The Cu(i)–N(O) complex in baddeleyite-type HfO2 (charge +1, spin 1/2, on the O site with 3 Hf at a mean 2.08 Å, about C1 symmetry, nucleus: Hf with 7 O at 2.04 to 2.23 Å and 1 Cu at 2.54 Å, 2.54 Å from the atom with the most spin) was studied in hybrid DFT (HSE06) (remark: hardly checked against measurements for such a metal; the isotropic part lacks core polarization), where its ¹⁷⁷Hf A-tensor eigenvalue of smallest magnitude equals -4.81 MHz, its intermediate-magnitude principal value of the ¹⁷⁷Hf hyperfine tensor equals -5.09 MHz and its largest-magnitude principal value of the ¹⁷⁷Hf hyperfine tensor equals -5.85 MHz. Within hybrid DFT (HSE06), the La(Zr)–La(Hf) complex in ZrHfO4 in Pc (polar orthorhombic phase, Hf and Zr in alternate (001) planes, charge -1, spin 1/2, about C1 symmetry, nucleus: Hf with 7 O at 2.11 to 2.15 Å, 2.14 Å from the atom with the most spin) (remark: this charge is never the stable one; the defect's images may have set the spin's place; the isotropic part lacks core polarization) is found to have a ¹⁷⁷Hf A-tensor eigenvalue of smallest magnitude of -15.0 MHz, an intermediate-magnitude principal value of the ¹⁷⁷Hf hyperfine tensor of -15.2 MHz and a largest-magnitude principal value of the ¹⁷⁷Hf hyperfine tensor of -16.5 MHz. The point defect Fe(Hf) in hafnon (HfSiO4) (charge -1, spin 5/2, about D2d symmetry, nucleus: Hf with 8 O at 2.06 to 2.28 Å, 3.56 Å from the atom with the most spin, mean of 4 alike) was studied in hybrid DFT (HSE06) (remark: hardly checked against measurements for such a metal; the isotropic part lacks core polarization), where its ¹⁷⁷Hf A-tensor eigenvalue of smallest magnitude equals -0.57 MHz, its intermediate-magnitude principal value of the ¹⁷⁷Hf hyperfine tensor equals -0.77 MHz and its largest-magnitude principal value of the ¹⁷⁷Hf hyperfine tensor equals -0.89 MHz.